Simulation summary

TiZrPb2O6 (I4mm, #107) by PBEsol (remark: doubtful: the cell and its end members may not have kept one structure) => ΔE_mix vs. P4mm PbTiO3 and P4mm PbZrO3 4.032 meV/atom